orthorhombic AuSn4(110) grown on cubic BeS(110) | r2SCAN+rVV10 (remark: this method failed a lab check: work of separation) | interfacial work of separation 0.270 J m-2